When substitutional Bi on the Pb site (site 1 of 2) in KTlPb₂Br₆ in R3, rhombohedral (substituted fraction x = 1/6) is calculated with PBEsol (remark: doubtful: the moment doesn't fit the electron count, so bands are partly filled on this k-mesh), the net spin magnetization integrated over the cell is 0.556 Bohr magnetons and the max. atomic spin moment ms is 0.170 Bohr magnetons.

We ran r2SCAN on a neutral N vacancy (next to 3 Sc and 1 Sn) in MgSc₆SnN₈ in P4̄2m, tetragonal (periodic cell with 32 atoms) and found that its net spin magnetization integrated over the cell is 1 Bohr magnetons and its max. atomic spin moment ms is 0.104 Bohr magnetons.